[r²SCAN] Sc8Ni2Rh (C2/m): 450 nm reflectance = 45 %, 550 nm reflectance = 46 %, 633 nm reflectance = 49 %, 650 nm reflectance = 49 %
[r²SCAN] AgZr4Si4 (#12): 450 nm reflectance = 45 %, 550 nm reflectance = 49 %, 633 nm reflectance = 49 %, 650 nm reflectance = 50 %
[r²SCAN+rVV10] Ni2Ba2Si (#166): 450 nm reflectance = 46 %, 550 nm reflectance = 45 %, 633 nm reflectance = 48 %, 650 nm reflectance = 48 %
[r²SCAN] Hf3Ni2Au3 (P-62m): 450 nm reflectance = 43 %, 550 nm reflectance = 45 %, 633 nm reflectance = 49 %, 650 nm reflectance = 53 %